{"formula": "monoclinic BeZn₂STeSe", "sg": "C2", "xc": "DFT (LDA)", "remark": "doubtful: it includes the strain energy of another functional's geometry", "mixing enthalpy with respect to Imm2 BeZn₂SSe₂ and Imm2 BeZn₂STe₂ [meV per atom]": 8.522}
{"formula": "monoclinic Be₂Zn₄S₂TeSe₃", "sg": "C2", "xc": "r2SCAN+D3(BJ)", "remark": "doubtful: it includes the strain energy of another functional's geometry", "mixing enthalpy with respect to Imm2 BeZn₂SSe₂ and Imm2 BeZn₂STe₂ [meV per atom]": 8.252}